1. O vacancy near the interface of orthorhombic HfO2(100) on amorphous SiO2, o-HfO2, d = 4.5 Å from interface 1, 3 Hf neighbours: HSE06 (remark: one site in one model; a metastable level; this method missed its lab check) transition level above valence band of orthorhombic HfO2 (0/-1) 5.50 eV, transition level below conduction band of orthorhombic HfO2 (0/-1) 0.53 eV, transition level above valence band of amorphous SiO2 (0/-1) 6.08 eV, transition level below conduction band of amorphous SiO2 (0/-1) 1.39 eV, transition level above valence band of orthorhombic HfO2 (-1/-2) 5.18 eV, transition level below conduction band of orthorhombic HfO2 (-1/-2) 0.85 eV
2. the reaction HCOOH* → COOH* + H* on Ru(0001) precovered with 2.0 CH2CHCHCH2 per nm², 1.02 nm² cell: harmonic transition-state theory on r2SCAN+rVV10//rev-vdW-DF2 (remark: the same calculation in rev-vdW-DF2 missed its lab check on clean surfaces' barriers) log10 of the forward rate constant in s⁻¹ (200 °C) 12.4, log10 of the forward rate constant in s⁻¹ (300 °C) 12.4, log10 of the forward rate constant in s⁻¹ (400 °C) 12.5, log10 of the backward rate constant in s⁻¹ (300 °C, per site at unit coverages) 3.5
3. WSe2 (P6_3/mmc), 2H phase, sheared along [2-1-10] on (0001), remaining stresses zero: r2SCAN+rVV10 strain normal to the plane (at 1.4% shear strain) 0.0 %, strain normal to the plane (at 3.5% shear strain) 0.3 %, strain normal to the plane (at 5.2% shear strain) 0.6 %, strain normal to the plane (at 6.1% shear strain) 0.8 %, strain normal to the plane (at 7% shear strain) 1.1 %, strain normal to the plane (at 7.9% shear strain) 1.2 %
4. CuAl2 (I4/mcm), (110) surface, C16 structure, 16.9 Å slab, relaxed in the 1×1 cell, cut between atomic planes 1.35 Å apart, with 1 Al per cell outermost on one side and 2 Al per cell on the other, on the side cut with 2 Al per cell outermost, for the outermost Al atom: r2SCAN outward displacement from the bulk site -0.04 Å, lateral displacement from the bulk site 0.01 Å, Bader charge 0.40 e, shortest Al-Cu distance 2.561 Å